- HgSnSe in Cmme, -2% biaxial strain in the (001) plane: HISS+SOC density of states within about 0.2 eV of the Fermi level 0.109 states/eV per atom
- RbPN2 in Fd-3m: DFT-r2SCAN (remark: without LO-TO splitting) highest zone-center phonon 1284 cm-1
- CsClF6 in R-3, +1.6% biaxial strain in the (0001) plane: DFT-PBEsol lowest optical phonon at the zone centre (negative if imaginary) 31.33 cm⁻¹, mean electronic relative permittivity 2.377, long-wavelength refractive index (mean over directions) 1.542, birefringence (extraordinary less ordinary index) 0.029
- PtAu in R-3m: DFT-PBEsol resistivity from phonons at 300 K (in the basal plane) 4.283 μΩ cm, resistivity from phonons at 300 K (along c) 3.256 μΩ cm, electron-phonon coupling constant λ 0.183, electrons' mean free path at 300 K 26.08 nm [measured: Au0.5Pt0.5 (alloy): resistivity = 43.5 μΩ cm (quenched single-phase solid solution, approximate maximum near 50% Au)]
- Hf2V3Cu in R-3m: DFT-PBEsol (remark: doubtful) resistivity from phonons at 300 K (in the basal plane) 78.74 μΩ cm, resistivity from phonons at 300 K (along c) 97.66 μΩ cm, electron-phonon coupling constant λ 0.970, electrons' mean free path at 300 K 1.391 nm
- LiYLuF7 in Amm2: DFT-PBEsol electron effective mass 0.67 m_e
- chalcopyrite CuGaTe2 in I-42d: DFT-HSE06 theoretical smallest direct gap 1.317 eV [measured: band gap = 1.24 eV (chalcopyrite, direct)]
- Rb2TeCl4I2 in I4/m: DFT-PBEsol static dielectric constant 8.0
- SbBP2 in P3m1: PET-OMat-S (machine-learned potential) volume 19.7 Å³/atom
- SrMgZn2Al2 in P-3m1: DFT-HSE06 theoretical band gap 0.00 eV
- LaAu4Pd in F-43m: DFT-HSE06 theoretical band gap 0.00 eV
- Bi2STeCl2 in P3m1, +1% uniaxial strain along [0001]: HSE06+D3 theoretical smallest direct gap 1.693 eV